Simulation summary

With r2SCAN+rVV10, we obtain for CdSb-type zinc monoantimonide a single-crystal elastic constant C33 of 105 GPa, a single-crystal elastic constant C44 of 22.8 GPa and a single-crystal elastic constant C66 of 38.8 GPa.